First-principles data

* W3Mo2 (Fmmm), (010) surface, 8.9 Å film: r²SCAN (remark: doubtful) density of states within about 0.2 eV of the Fermi energy 0.786 states/eV per atom
* ordered Mg0.5Cd0.5Cl2 (C2/m): WC (remark: doubtful: it includes the strain energy of another functional's geometry) E_f -1.5 eV per atom
* Sc2Ge2Se2S3 (P3m1): LDA (VWN) (remark: doubtful: it includes the strain energy of another functional's geometry) mixing enthalpy with respect to P-3m1 Sc2Ge2Se5 and P-3m1 Sc2Ge2S5 11.16 meV per atom
* InAl2Sb3(11-20) surface (P3m1), 6.7 Å thick film: AM05 theoretical minimum direct energy gap 0.404 eV
* MnFeGaBi (Pmn2_1): MACE-MPA-0 (machine-learned potential) GH 24.08 GPa, Hill-averaged Young's modulus 63.52 GPa
* V6FeNi (Pm-3), Ga substituting for Fe, 1 in 4: GGA-PBE lattice constant a 4.676 angstrom, mean dopant-site bond length (CN = 12) 2.661 angstrom, volumetric strain based on volume per atom 1.190 %
* ordered InTe0.5Se0.25S0.25 (Pm), sheet, 1L: HSE06@PBE (remark: doubtful) valence band maximum below the vacuum level 5.5 eV
* rhombohedral LaOF(0001) surface, 13.4 Å thick film: r²SCAN valence band maximum below the vacuum level 5.8 eV